First-principles data

TASK on r2SCAN geometries run on Sb-doped MgZnO2 (Pmc2₁), 6.25% Sb_Mg, 1.3×10²¹ cm⁻³, chemically ordered alloy, neutral supercell dopants, host r2SCAN lattice constants, m site symmetry, SOC neglected (remark: not checked against measurements; another form is close in energy, and other methods may prefer it) finished: spectral weight kept by the unfolded band (at the Fermi surface) = 50 %, share of the band on Sb (at the Fermi surface) = 25 %, share of the band on the replaced atom before doping (at the Fermi surface) = 0.5 %
TASK on r2SCAN geometries run on CdTe:Cu (F-43m, N_Cu = 9.0×10²⁰ cm⁻³, 6.25% of Cd sites), periodically repeated neutral impurity, at the pure host's r2SCAN+rVV10 lattice constants, SOC not included (remark: not checked against measurements) finished: spectral weight kept by the unfolded band (at the Fermi surface) = 62 %, share of the band on Cu (at the Fermi surface) = 25 %, share of the band on the replaced atom before doping (at the Fermi surface) = 1.1 %